Compound	Case	Functional	Remark	Result
vacant N site near the interface of SiO2 on both polar faces of Al0.25Ga0.75N	0.7 Å into the Al0.25Ga0.75N from interface 2, the N face, (000-1), of Al0.25Ga0.75N against SiO2, at a site bonded to 1 Al + 2 Ga + 1 Si	HSE06	one site in one model; the defect moves or rebonds away from this site; this method missed its lab check	Hubbard U of the defect level, U_eff, with q = 0 as the middle charge state 0.18 eV
Ga vacancy near the SiO2/GaN interface, polar faces	GaN (0001) Ga-face against SiO2, interface 1, 5.9 Å into GaN, site bonded to 4 N	HSE06	one site in one model; a broken-symmetry spin state; this method missed its lab check	Hubbard U of the defect level, U_eff, with q = 0 as the middle charge state 0.57 eV
Si vacancy near the nitrided SiO2/4H-SiC interfaces on both polar faces	1.3 Å into the 4H-SiC from interface 2, the C face, (000-1), of 4H-SiC against nitrided SiO2, at a site bonded to 2 C + 2 N	HSE06	one site in one model; includes a wider rearrangement of the stack; this method missed its lab check	Hubbard U of the defect level, U_eff, with q = -1 as the middle charge state 0.81 eV; Hubbard U of the defect level, U_eff, with q = -2 as the middle charge state 0.52 eV; Hubbard U of the defect level, U_eff, with q = -3 as the middle charge state 0.68 eV
Si vacancy near the Si/Si0.75Ge0.25(001) interface, with the Si pseudomorphic	2.1 Å into the Si0.75Ge0.25 from interface 1, site bonded to 4 Si	HISS	one site in one model; a nearby site is lower; a lower state of another sort isn't counted; the same calculation in HSE06 missed its lab check	Hubbard U of the defect level, U_eff, with q = +1 as the middle charge state 0.37 eV; Hubbard U of the defect level, U_eff, with q = 0 as the middle charge state 0.29 eV; Hubbard U of the defect level, U_eff, with q = -1 as the middle charge state 0.32 eV
interstitial O2 in amorphous Ga-Zn-O (Ga:Zn = 5:1)	void-adjacent site whose q = 0 configuration is triplet O2 with neither O metal-bound	r2SCAN	a learned potential made the glass; not checked against measurements, and a related check on crystals missed; one site in one model	defect correlation energy U_eff -0.42 eV
O_i point defect near the interface of a-SiO2 on a-InGaZnO4	a-InGaZnO4, 4.7 Å from interface 1, neighbours 1 Ga + 1 In + 1 O at q = +2, 2 Ga + 2 In at q = -2	r2SCAN	one site in one model; includes a wider rearrangement of the stack; the defect moves or rebonds away from this site; not converged with the cell's size; the same calculation in HSE06 missed its lab check	Hubbard U of the defect level, U_eff, with q = -1 as the middle charge state -0.73 eV
arsenic vacancy near the Al2O3/In0.5Ga0.5As(110) interface	site 7.1 Å inside In0.5Ga0.5As from interface 1, where the upper (110) face of In0.5Ga0.5As meets Al2O3, with 2 Ga and 2 In nearest neighbours	TASK	one site in one model; includes a wider rearrangement of the stack; the same calculation in HSE06 missed its lab check	Hubbard U of the defect level, U_eff, with q = -1 as the middle charge state 0.92 eV; Hubbard U of the defect level, U_eff, with q = -2 as the middle charge state -0.17 eV